Computed values

| compound | system | functional | remark | result |
|---|---|---|---|---|
| HfO2(001) (monoclinic, clean surface) | Si atom (bonded to 3 Cl and Si, and to 2 O of the surface) of intact adsorbed Si2Cl6, adsorption density 0.95 nm⁻² | r²SCAN+rVV10 | the surface is metastable, as it has a lower form; at best metastable, as a reacted form is lower | minimum bond distance r_min(Si–Cl) 2.16 Å; d_max(Si–Cl) 2.34 Å; bond distance R(Si–Si) 2.41 Å; distance from Si to the nearest surface O atom 1.75 Å; d_max(Si–O_surf) 1.79 Å; z − z(top heavy atom of the adsorbate-free surface) 1.1 Å |
| clean β-Si3N4(10-10) surface | Si atom (in Cl2Si; bonded to 2 Cl, and to 2 N of the surface) of reacted SiCl4 (split into Cl2Si (on N) and 2 × Cl (on Si)), adsorption density 0.76 nm⁻² | r²SCAN+rVV10 | other products may be lower | minimum bond distance r_min(Si–Cl) 2.00 Å; d_max(Si–Cl) 2.05 Å; silicon–nitrogen bond distance to the surface 1.73 Å; z − z(top heavy atom of the adsorbate-free surface) 1.1 Å |